DFT results

ScZrIn (P63/mmc) by r²SCAN -> σ_abs/V for a small spherical nanoparticle in water at λ = 400–700 nm 16 μm²/μm³, σ_abs/V for a small spherical nanoparticle in water at λ = 700–1350 nm 5.2 μm²/μm³
Cs2TiSe3 (C2/m) by r2SCAN+rVV10 -> energy separation ΔE to the next valence band 0.01 eV
K6Na3AlSb4 (P63/mmc) by r2SCAN+rVV10 -> computed energy gap 1.22 eV
Ir2MoGa (P4/mmm) by r²SCAN -> E_f -0.41 eV per atom